Simulation summary

When a film with its surfaces parallel to the (111) planes of Cu₃Sn (thickness ≈ 9 Å, Al substituted for the outermost Sn) is calculated with DFT (PBEsol), the work function is 4.87 eV. When TaV3Ga2C2 (P3m1) is calculated with vdW-DF2, the calculated band gap is 0.00 eV. When the LaTiPt₂Zn (100) surface (I4̄m2) (8.1 Å thick layer) is calculated with vdW-DF3-opt2 (remark: doubtful: it includes the strain energy of another functional's geometry), the surface energy is 1.54 J/m2. We ran r2SCAN+SOC on Ca₄Ag₁₆BiSb₃ (P4̄3m) (remark: doubtful: it includes the strain energy of another functional's geometry) and found that its formation energy is -0.23 eV/atom. When CaYO₂Cl (C2/m) is calculated with DFT (PBEsol), the calculated smallest direct gap is 4.054 eV. We ran DFT (PBEsol) on Te-site Sb in FrTe (Pbam) (on 1 of 16 sublattice sites) and found that its net spin moment of the cell is 1.006 μB and its largest spin moment on one atom is 0.234 μB. When Ga2AlAs3 (F222) is calculated with OFR2 (remark: doubtful: it includes the strain energy of another functional's geometry), the formation energy is -0.03 eV/atom. We ran r2SCAN meta-GGA on Ti-site Pb (site 3 of 3) in Zr₂Ti₅N₇ (R3̄m) (6.67% Pb-doped) and found that its density of states within about 0.4 eV of the Fermi level is 0.409 states/eV per atom. When a neutral Na vacancy in Rb5NaO2Te (P4/mmm) (36-atom cell) is calculated with r2SCAN meta-GGA, the net spin moment of the cell is 1 μB and the largest spin moment on one atom is 0.369 μB. When the (110) surface of Sr2MgSb2 (Cmc21) (9.2 Å film) is calculated with HSE06 hybrid DFT, the surface energy is 0.79 J/m2. We ran HSE06 hybrid DFT on Ca2Rh6B (Fm-3m) and found that its density of states within about 0.4 eV of the Fermi level is 0.525 states/eV per atom. We ran rev-vdW-DF2 on ordered NaNbSe₁.₅S₀.₅ (P3m1) and found that its calculated widest gap near the Fermi level is 0.479 eV and its calculated gap between filled and empty levels is 0.479 eV. We ran MS-PBEl on the HfIr₂In (100) surface (I4/mmm) (8.6 Å thick layer) and found that its density of states within about 0.2 eV of the Fermi level is 0.522 states/eV per atom. We ran HSE06 hybrid DFT on a neutral Sn vacancy (8-fold site) in In5Ga2Sn4 (C2/m) (33-atom cell, from the pure elements) (remark: doubtful: it includes the strain energy of another functional's geometry) and found that its formation energy is 0.08 eV. We ran HSE06+D3(BJ) on Se-site Cl in MoSSe (Pnnm) (on 1 of 8 sublattice sites) and found that its calculated gap between filled and empty levels is 0.000 eV. We ran DFT-LDA on Mg₂Al₂S₂Se₃ (P3̄m1) and found that its hole mass (harmonic mean over directions) is 0.522 m_e. We ran SCAN+rVV10 on Se-site As in WSeTe (Pmmn) (on 1 of 8 sublattice sites) (remark: doubtful: it includes the strain energy of another functional's geometry) and found that its substitution energy is 1.37 eV. When Pt-site Sn in NaPt₃O₄ (Pm3̄n) (on 1 of 12 sublattice sites) is calculated with BEEF-vdW, the density of states within about 0.4 eV of the Fermi level is 0.195 states/eV per atom. We ran r2SCAN meta-GGA on a neutral Bi-on-Ti antisite in Ti6InBi (Pm-3) (32-atom cell) and found that its mean outward shift of the defect site's first shell of neighbours is 0.068 Å and its largest shift of a host atom is 0.195 Å. When Al3B4N7 (R3m) is calculated with r2SCAN meta-GGA, the calculated widest gap near the Fermi level is 3.677 eV and the calculated gap between filled and empty levels is 3.677 eV. We ran DFT (PBEsol) on Hf₆MoAl (I4/mmm) and found that its lowest optical phonon at the zone centre (negative if imaginary) is 96.12 cm⁻¹. When Li substituting for Mg (8-fold site) in Mg4Au5Cu (P4/mmm) (1 in 16) is calculated with r2SCAN meta-GGA, the density of states within about 0.4 eV of the Fermi level is 0.257 states/eV per atom. We ran HSE06 hybrid DFT on the (110) surface of K3NbO2S2 (Fmm2) (6.9 Å film) and found that its calculated smallest direct gap is 3.919 eV. We ran HSE06 hybrid DFT on neutral Sn on the Hf site in Mg₂HfSnO₆ (R3) (40 atoms per supercell) and found that its calculated widest gap near the Fermi level is 5.174 eV and its calculated gap between filled and empty levels is 5.174 eV.